formula  symmetry  theory  density of states within about 0.2 eV of the Fermi level [states/eV per atom]
IrPtSi₂  P2₁/m  PBE  0.138
Ta2NbSi6  C222  LDA  0.345